Calculated properties

Q: What does PET-OMAD-S (machine-learned potential) give for cubic F₆O₄PbZr₃ (space group Fm3̄m) (under 8 GPa pressure) (remark: without LO-TO splitting)?
A: The top optical phonon is 671 cm-1.

Q: What does r²SCAN give for a sheet of VOBr (+0.75% biaxial strain in its plane)?
A: The largest spin moment on one atom is 1.885 μB.

Task: estimate the r²SCAN result for orthorhombic Nb₂O₈TaV (space group Cmmm).
Answer: density of states within about 0.4 eV of the Fermi level 0.249 states/eV per atom, spin polarisation near the Fermi level 37.80 % and largest spin moment on one atom 2.174 μB

Q: What does GGA-PBEsol give for hexagonal COZr₂ (space group P6₃/mmc)?
A: The theoretical band gap is 0.00 eV.

Q: What does SevenNet-l3i5 (machine-learned potential) give for rhombohedral AgCu₂Ni (space group R3m)?
A: The elastic constant C44 is 28.79 GPa, the Poisson's ratio (Hill average) is 0.380, the longitudinal speed of sound in a polycrystal is 4.530 km/s, the transverse speed of sound in a polycrystal is 1.995 km/s and the elastic Debye temperature is 282.2 K.

Q: What does GGA-PBEsol give for orthorhombic CoKO₂ (space group Cmme) (+2% biaxial strain in (110), no Poisson relaxation)?
A: The mean distance to the nearest neighbour is 2.043 Å, the shortest distance from Co to its first shell of neighbours is 1.742 Å and the longest distance from Co to its first shell of neighbours is 1.742 Å.

Q: What does PBEsol+U give for zinc-blende CdO?
A: The shear modulus (Hill average) is 15.60 GPa, the Young's modulus (Hill average) is 44.60 GPa, the elastic constant C11 is 114.0 GPa, the elastic constant C12 is 101.2 GPa, the elastic constant C44 is 27.81 GPa and the Poisson's ratio (Hill average) is 0.429.

Q: What does PET-OMat-S (machine-learned potential) give for monoclinic Co₄Si₄TiV₃ (space group Pm) (uniaxial [100] strain of +0.8%)?
A: The volume is 12.3 Å³/atom.

Task: estimate the GGA-PBEsol result for hexagonal Fe₆Ge₆Zr (space group P6/mmm) (↑↓↑↓ spin stacking of (0001) planes).
Answer: net moment 0.00 μB/atom

Task: estimate the SevenNet-0 (machine-learned potential) result for tetragonal HfO₆SnSr₂ (space group I4/m) (-1% (001) biaxial strain).
Answer: energy relative to the unstrained cell 2.227 meV/atom and mean in-plane stress, positive in tension -2.607 GPa

Task: estimate the GGA-PBEsol result for rhombohedral BaFe₂HfO₆ (space group R3).
Answer: hole mass (harmonic mean over directions) 2.298 m_e and largest spin moment on one atom 3.658 μB

Task: estimate the PET-OMat-S (machine-learned potential) result for Li4YNbN4 (space group P2/m).
Answer: lowest optical phonon at the zone centre (negative if imaginary) -227.8 cm⁻¹